DFT results

Sn2ZnMnO6 (space group R3) | PBE | theoretical density 6.177 g/cm^3 | mean nearest-neighbor separation 2.070 Å | unit cell dimension a 5.406 Å | unit-cell edge length c 14.46 Å | average Sn-site bond length (6 nearest neighbors) 2.114 Å
ordered PbS0.5Se0.5 (space group R-3m) | rev-vdW-DF2 | theoretical density 7.821 g/cm^3 | mean nearest-neighbor separation 3.013 Å | unit cell dimension a 4.289 Å | unit-cell edge length c 21.01 Å | closest interatomic contact involving lead 2.994 Å
cubic BaTiO3 (space group Pm-3m), +1% uniaxial strain along [110] | r2SCAN | theoretical density 6.043 g/cm^3 | mean nearest-neighbor separation 2.163 Å | smallest first-neighbour distance of titanium 1.991 Å | maximum first-shell bond length around titanium 2.006 Å | avg. transverse strain εT -0.217 % [lab value: unstrained BaTiO3 (cubic, Pm-3m): density = 6.02 g/cm³]
AuI (space group Cmcm) | r2SCAN | theoretical density 9.297 g/cm^3 | mean nearest-neighbor separation 2.917 Å | unit cell dimension a 4.098 Å | length of lattice vector b 14.23 Å | average Au-site bond length (9 nearest neighbors) 3.184 Å [lab value: AuI (P42/ncm): density = 8.25 g/cm³ (293 K, pycnometry)]
ordered GaP0.5As0.5 (space group Ima2) | LDA | theoretical density 4.909 g/cm^3 | mean nearest-neighbor separation 2.360 Å | unit cell dimension a 7.772 Å | length of lattice vector b 7.773 Å | unit-cell edge length c 10.99 Å
Ti3ScN4 (space group Pm-3m) | PBE | theoretical density 5.070 g/cm^3 | mean nearest-neighbor separation 2.155 Å | unit cell dimension a 4.311 Å | average Ti-site bond length (6 nearest neighbors) 2.155 Å
VWS2Se2 (space group P3m1) | PBE+D3(BJ) | theoretical density 6.955 g/cm^3 | mean nearest-neighbor separation 2.420 Å | unit cell dimension a 3.216 Å | unit-cell edge length c 12.18 Å | average V-site bond length (6 nearest neighbors) 2.414 Å
ordered Ga0.75Al0.25N (space group Cm) | PBEsol | theoretical density 5.445 g/cm^3 | mean nearest-neighbor separation 1.919 Å